Calculated properties

the reaction Mo(HI)(NH)I* → Mo(NH)I* + HI* on Mo/N-terminated β-Mo2N(001) was studied in harmonic transition-state theory on rev-vdW-DF2 (remark: this method missed its lab check on barriers; the program warned about an electronic state), where its log10 of the forward rate constant in s⁻¹ at 200 °C equals 12.4, its log10 of the forward rate constant in s⁻¹ at 300 °C equals 12.5, its log10 of the forward rate constant in s⁻¹ at 400 °C equals 12.5 and its lg(k_rev/s⁻¹) at 300 °C, site-normalised, unit coverages equals 9.1. Within harmonic transition-state theory on rev-vdW-DF2, CH3C(CH2)N(ads) → CH3C(CH)N(ads) + H(ads) on Al/Cu-terminated θ-CuAl2(101) (remark: this method missed its lab check on barriers; the surface itself rearranges) is found to have a log10 of the forward rate constant in s⁻¹ at 200 °C of 3.3, a log10 of the forward rate constant in s⁻¹ at 300 °C of 5.0, a log10 of the forward rate constant in s⁻¹ at 400 °C of 6.1 and a lg(k_rev/s⁻¹) at 300 °C, site-normalised, unit coverages of 3.1. decomposition of surface-bound Ru(cyclo-C(CHCH3)CHCHCHCHCH) to adsorbed Ru and adsorbed cyclo-C(CHCH3)CHCHCHCHCH on ruthenium (0001) was studied in harmonic transition-state theory on r2SCAN+rVV10//rev-vdW-DF2 (remark: the same calculation in rev-vdW-DF2 missed its lab check on barriers; an adsorbate's ring lies on the surface, and has nearly left its metal), where its log10 of the forward rate constant in s⁻¹ at 200 °C equals 8.1, its log10 of the forward rate constant in s⁻¹ at 300 °C equals 8.8 and its log10 of the forward rate constant in s⁻¹ at 400 °C equals 9.4. Within harmonic transition-state theory on rev-vdW-DF2, the reaction CH3CH2CH2CH3* → CH3CH2CH2CH2* + H* on Ir(100) (remark: this method missed its lab check on barriers) is found to have a log10 of the forward rate constant in s⁻¹ at 200 °C of 9.0, a log10 of the forward rate constant in s⁻¹ at 300 °C of 9.6, a log10 of the forward rate constant in s⁻¹ at 400 °C of 10.0, a lg(k_rev/s⁻¹) at 300 °C, site-normalised, unit coverages of 6.2 and a log10 of the reactive sticking probability at 300 °C of -1.1.